{"formula": "CaIn2Se4", "sg": "I422", "xc": "AFQMC", "cohesive energy [eV/atom]": 3.546}
{"formula": "MgGa2SiN4", "sg": "I-42m", "xc": "AFQMC", "cohesive energy [eV/atom]": 4.944}
{"formula": "GaB2As3", "sg": "I-4m2", "xc": "AFQMC", "cohesive energy [eV/atom]": 4.054}
{"formula": "SrCaS2", "sg": "R-3m", "xc": "AFQMC", "cohesive energy [eV/atom]": 4.849}
{"formula": "GaAlBN3", "sg": "Imm2", "xc": "AFQMC", "cohesive energy [eV/atom]": 5.415}
{"formula": "CsInI2", "sg": "R-3m", "xc": "AFQMC", "cohesive energy [eV/atom]": 2.695}
{"formula": "wurtzite boron monophosphide", "sg": "P63mc", "xc": "AFQMC", "cohesive energy [eV/atom]": 5.253, "expt.": "BP (F-43m): cohesive energy 5.04 eV per atom (heats of formation)"}
{"formula": "Pb2SeTe", "sg": "R-3m", "xc": "AFQMC", "cohesive energy [eV/atom]": 3.454}
{"formula": "MgGeP2O8", "sg": "C2/m", "xc": "AFQMC", "cohesive energy [eV/atom]": 5.282}
{"formula": "LiCuS", "sg": "Cmcm", "xc": "AFQMC", "cohesive energy [eV/atom]": 3.528}
{"formula": "BN", "sg": "F-43m", "xc": "AFQMC", "cohesive energy [eV/atom]": 6.784, "expt.": "cohesive energy 6.5 eV per atom (cubic, corrected for zero-point energy)"}
{"formula": "Cu2Bi2O2SSe", "sg": "P4mm", "xc": "AFQMC", "cohesive energy [eV/atom]": 3.658}
{"formula": "Sr3AsClBr2", "sg": "P4/mmm", "xc": "AFQMC", "cohesive energy [eV/atom]": 3.906}
{"formula": "SbAlO2S", "sg": "P4mm", "xc": "AFQMC", "cohesive energy [eV/atom]": 4.736}
{"formula": "Tl2ZnF4", "sg": "I4/mmm", "xc": "AFQMC", "cohesive energy [eV/atom]": 3.530}
{"formula": "CsLiZnS2", "sg": "I-4m2", "xc": "AFQMC", "cohesive energy [eV/atom]": 3.319}
{"formula": "Mg2NH", "sg": "R-3m", "xc": "AFQMC", "cohesive energy [eV/atom]": 3.226}
{"formula": "SrH2Se2", "sg": "C2/m", "xc": "AFQMC", "cohesive energy [eV/atom]": 3.237}
{"formula": "Ca2HFCl2", "sg": "P-4m2", "xc": "AFQMC", "cohesive energy [eV/atom]": 4.235}
{"formula": "silver thioaluminate", "sg": "P3m1", "xc": "AFQMC", "cohesive energy [eV/atom]": 4.000}
{"formula": "BaMgBO3F", "sg": "P-6", "xc": "AFQMC", "cohesive energy [eV/atom]": 5.901}
{"formula": "SrMg2O3", "sg": "Immm", "xc": "AFQMC", "cohesive energy [eV/atom]": 5.135}
{"formula": "LiAgS", "sg": "Pmn21", "xc": "AFQMC", "cohesive energy [eV/atom]": 3.324}
{"formula": "SrAg2S2", "sg": "P-3m1", "xc": "AFQMC", "cohesive energy [eV/atom]": 3.705}
{"formula": "SrIn2P2", "sg": "R-3m", "xc": "AFQMC", "cohesive energy [eV/atom]": 3.527}
{"formula": "rhombohedral indium(II) selenide", "xc": "AFQMC", "cohesive energy [eV/atom]": 3.257}
{"formula": "NaAuC2", "sg": "P-6m2", "xc": "AFQMC", "cohesive energy [eV/atom]": 4.671}
{"formula": "CdAlAsSe", "sg": "R3m", "xc": "AFQMC", "cohesive energy [eV/atom]": 3.242}
{"formula": "KNaMg2P2", "sg": "P4mm", "xc": "AFQMC", "cohesive energy [eV/atom]": 2.777}
{"formula": "NiAs-type magnesium selenide", "xc": "AFQMC", "cohesive energy [eV/atom]": 3.596, "expt.": "MgSe (phase not stated): cohesive energy 662 kJ/mol (heats of formation)"}
{"formula": "CdZnSSe", "sg": "Pmm2", "xc": "AFQMC", "cohesive energy [eV/atom]": 2.862}
{"formula": "RbKNaF3", "sg": "Imm2", "xc": "AFQMC", "cohesive energy [eV/atom]": 3.729}